Q: What does r2SCAN give for a sheet of Mo2Se2TeS (remark: doubtful: it includes the strain energy of another functional's geometry)?
A: The energy of mixing from MoSeTe and MoSeS as such sheets is 25.00 meV/atom.